Computed values

HfO2 (space group Pca21), N on O's site, on the O site with 4 Hf neighbours at a mean 2.18 Å, net spin 1 μB at charge 0 and 0 μB at charge -1, in a metastable form at charge 0; HSE06 + one-dimensional multiphonon theory (remark: from an extrapolated curve; near or past the s-wave limit, so it only shows fast capture; depends on where the coupling is taken; such values missed their lab check badly, and real capture can be far faster); direct MPE hole capture cross section at room temperature (initial charge -1): 2.7e-14 cm²; direct MPE hole capture cross section at 150 K (initial charge -1): 3.7e-14 cm²; direct MPE hole capture cross section at 450 K (initial charge -1): 2.3e-14 cm²; hole capture coefficient Cp at room temperature by direct multiphonon capture, initial charge state -1: 1.7e-07 cm³/s; Ea of the hole-capture cross-section σp(T) around 300 K (initial charge state q = -1): -0.01 eV